With MACE-MPA-0 (machine-learned potential), we obtain for lutetium niobate (Cmc21) (remark: without LO-TO splitting) a top optical phonon of 894 cm⁻¹. With LDA, we obtain for Mg2Cd3S4Se (R3m) an energy of formation of -0.93 eV per atom. Calculations on In2CuCo (Imm2) with MACE-MPA-0 (machine-learned potential) yield an energy of formation of 0.14 eV per atom. Calculations on InCuTi (P63mc) (in the HfCuIn lattice) with PBEsol yield a density of states within about 0.2 eV of the Fermi level of 0.485 states/eV per atom.